With r2SCAN+rVV10, we obtain for amorphous Si81Mg19 oxide (remark: a learned potential made the glass) a density of 2.423 g/cm³, a Young's modulus of 75.033 GPa, a mean coordination of the cations of 4.107, a mean bond length of 1.709 Å and a formation energy of -2.952 eV/atom.
Calculations on non-crystalline (In2O3)0.422(ZnO)0.326(SnO2)0.193(Ga2O3)0.059 with r2SCAN+rVV10 (remark: a learned potential made the glass) yield a density of 6.49 g/cm³.